With r2SCAN+rVV10, we obtain for the reaction GeH4(g) → GeH3* + H* (dissociative adsorption) at the two atoms of one dimer (bare Si and bare Si) on clean Si0.75Ge0.25(001)-2×1, strained to the lattice of Si (−1.0%) (2.36 nm² cell) (remark: not checked against measurements; one random arrangement of the alloy) an adsorption energy of the reactant before it reacts (negative values mean binding) of -0.41 eV and a reaction energy relative to the separated reactants of -2.34 eV.
Calculations on the reaction SiH2* → SiH* + H* (decomposition of an adsorbed fragment; the group's H moves to a surface Si atom that is two bonds from its site) bridging the two atoms of one dimer (Si and Si) on otherwise clean silicon (001) surface with 2×1 periodicity and a single phosphorus atom immediately below the reaction site (2.36 nm² cell) with HSE06-D3(BJ)//r2SCAN+rVV10 (remark: r2SCAN+rVV10 missed its lab check on barriers) yield an energy barrier of 0.82 eV and a barrier for the reverse reaction of 0.87 eV.
With r2SCAN+rVV10, we obtain for 1,3-diisopropyltriazene adsorbed on hydroxylated α-Al2O3(0001), with 15.3 bridging OH per nm² (coverage 0.73 per nm², intact) (remark: not checked against measurements) an electronic adsorption energy ΔE$_{ads}$, exothermic negative of -1.11 eV.
With PBEsol, we obtain for As migration by the interstitial mechanism in 3C-SiC (F-43m) (path: the lowest for long-range travel, charge +1) (remark: a change of spin could lower the barrier; a rival form or path lies close; not checked against measurements) a migration volume (positive if pressure raises the barrier) of -5.9 Å^3, a dE_m/dε for in-plane biaxial strain, (001) plane (ε > 0 in tension, min. over orientations) of 59 meV/%, a dE_m/dε for in-plane biaxial strain, (001) plane (ε > 0 in tension, max. over orientations) of 153 meV/%, a lower limit over orientations of the slope of hopping barrier versus tensile strain, uniaxial loading along [110] of -36 meV/% and an upper limit over orientations of the slope of hopping barrier versus tensile strain, uniaxial loading along [110] of 152 meV/%.
Calculations on the gas-phase reaction [Al(OtBu)3]2 → 2 Al(OtBu)3 with a collision-limit estimate on PBE0-D3(BJ) (remark: not checked against measurements) yield a log10 of an upper bound on the high-pressure rate constant in s⁻¹ at 200 °C of -9.7, a log10 of an upper bound on the high-pressure rate constant in s⁻¹ at 300 °C of -4.4 and a log10 of an upper bound on the high-pressure rate constant in s⁻¹ at 400 °C of -0.6.
Calculations on Si$_{2}$Cl$_{6}$* on Si-terminated HfSi(210) (cell axes b < c < a) with rev-vdW-DF2 (remark: a pose with a barely broken bond is lower; some starts fell apart, so it may be short-lived) yield a ΔZPE of adsorption of -0.02 eV, a Bader charge on the adsorbate (net) of -1.13 e, a work function shift on adsorption at 1 adsorbate per 1.07 nm² of 0.53 eV and a highest-frequency harmonic mode of the adsorbate of 519 cm-1.
With BEEF-vdW on rev-vdW-DF2 geometries, we obtain for an ordered monolayer of the phosphonic acid C12H27O3P (R-PO(OH)2 → RPO3H* + H*, R = dodecyl, H* on a surface anion) on bare rutile TiO2(110) (5.23 molecules per nm², 2 per cell) (remark: this kind of calculation missed its lab check; sensitive to the slab's thickness; such changes were mostly too negative; not every molecule is bonded to the surface; protons moved, so the layer isn't quite the equation's product) a coating-induced work function change Δφ from the vacuum level shift under flat-band conditions of -1.53 eV.
Calculations on polar orthorhombic (Pca21) Hf0.5Zr0.5O2 with Ce on 18.8% of the cation sites (stress-free, one quasi-random Hf13Zr13Ce6O64 cell, uniform polarization reversal through the tetragonal structure) with PBEsol (remark: the same calculation in r2SCAN+rVV10 missed its lab check; real films switch at far lower fields) yield an intrinsic coercive field from the maximum slope of the switching path, forward of 6.2 MV/cm and an intrinsic coercive field from the maximum slope of the switching path, backward of 5.5 MV/cm.